First-principles data

When the gas-phase ligand exchange Zr(CH3)Cl3 + Al(CH3)3 → Zr(CH3)2Cl2 + Al(CH3)2Cl is calculated with ωB97X-D3(BJ), the Zr-C distance (new bond in the first product) is 2.18 Å, the Zr-C Mayer bond order (new bond in the first product) is 1.06, the Hirshfeld charge on the Zr in the first product is 0.69 e, the Al-Cl distance (new bond in the second product) is 2.11 Å, the Al-Cl Mayer bond order (new bond in the second product) is 1.14 and the Hirshfeld charge on the Al in the second product is 0.58 e.